r²SCAN+rVV10 run on CoNiSi₂Ti₂ (space group R3m, no. 160) (remark: doubtful: the average over energy may be far from the value at the Fermi level itself, and can even change the other way) finished: electronic density of states near the Fermi level (within about 0.2 eV) = 0.601 states/eV per atom
r2SCAN run on Cu₂HgS₃SnTe (space group Cm, no. 8), +1.8% shear strain between [001] and [010] (remark: doubtful: the average over energy may be far from the value at the Fermi level itself, and can even change the other way) finished: electronic density of states near the Fermi level (within about 0.2 eV) = 0.035 states/eV per atom
r2SCAN run on Fe₂Ta₄TiV (space group P4/mmm, no. 123) (remark: doubtful: a missing or small moment may come from starting with too little spin, or none) finished: electronic density of states near the Fermi level (within about 0.2 eV) = 0.624 states/eV per atom
LDA run on RuWPtAl (space group F-43m) finished: electronic density of states near the Fermi level (within about 0.2 eV) = 1.142 states/eV per atom, Fermi-surface average of vF = 2.137 10⁵ m/s
PBEsol run on A15 CoV₃, +3% uniaxial strain along [110], other dimensions held (remark: doubtful: the average over energy may be far from the value at the Fermi level itself, and can even change the other way) finished: electronic density of states near the Fermi level (within about 0.2 eV) = 0.804 states/eV per atom
LAK run on GaLa₆Pb₂ (space group Amm2, no. 38) finished: electronic density of states near the Fermi level (within about 0.2 eV) = 0.941 states/eV per atom
PBEsol run on C₄MoV₅ (space group P4/m, no. 83) finished: electronic density of states near the Fermi level (within about 0.2 eV) = 0.495 states/eV per atom, Hill-averaged shear modulus GH = 177.4 GPa, Hill-averaged Young's modulus = 447.8 GPa, second-order elastic constant C11 = 567.5 GPa, second-order elastic constant C12 = 195.3 GPa, second-order elastic constant C13 = 194.1 GPa
rVV10 run on S₃SeVZr (space group Pm, no. 6), +1.5% uniaxial strain along [010] finished: electronic density of states near the Fermi level (within about 0.2 eV) = 0.536 states/eV per atom, spin polarization P close to the Fermi level = 90.08 %, largest on-site spin moment = 1.084 μB, strain energy Es = 1.462 meV per atom, applied uniaxial stress (σ > 0 for tension) = 1.280 GPa
WC run on Ag₄In₃Ni (space group P2/m, no. 10) finished: electronic density of states near the Fermi level (within about 0.2 eV) = 0.332 states/eV per atom
HSE06 run on VTi2Si2C5 (space group P3m1) finished: electronic density of states near the Fermi level (within about 0.2 eV) = 0.200 states/eV per atom, spin polarization P close to the Fermi level = 79.26 %, largest on-site spin moment = 0.438 μB
TPSS run on Ca₂Ir₄LiSi₃ (space group P4̄m2, no. 115) finished: electronic density of states near the Fermi level (within about 0.2 eV) = 0.337 states/eV per atom
r2SCAN run on TaNbIr6 (space group P-6m2), +4.5% biaxial strain in the (0001) plane, other dimensions held finished: electronic density of states near the Fermi level (within about 0.2 eV) = 0.414 states/eV per atom, strain energy Es = 132.7 meV per atom, half-trace of the in-plane stress tensor (compression negative) = 28.07 GPa